Formula, Symmetry, System, Functional, Result
rhombohedral Hf₃TaSe₈, "R-3m, no. 166", -, rev-vdW-DF2, density of states within about 0.4 eV of the Fermi level 0.295 states/eV per atom
trigonal Fe₂Sn, "P-3m1, no. 164", spins ferromagnetic, DFT-PBEsol, lattice constant a 4.254 Å; lattice constant c 5.229 Å; density 9.336 g/cm³; mean distance to the nearest neighbour 2.561 Å